DFT results

* triclinic YbPSe4 (P-1): r2SCAN+rVV10 average atomic basin volume of ytterbium from Bader analysis 15.8 Å3, average atomic basin volume of phosphorus from Bader analysis 14.5 Å3, average atomic basin volume of selenium from Bader analysis 31.6 Å3
* Na4Cr3UO14 (P-1): r2SCAN meta-GGA average atomic basin volume of sodium from Bader analysis 8.9 Å3, average atomic basin volume of chromium from Bader analysis 7.2 Å3, average atomic basin volume of uranium from Bader analysis 14.2 Å3, average atomic basin volume of oxygen from Bader analysis 17.2 Å3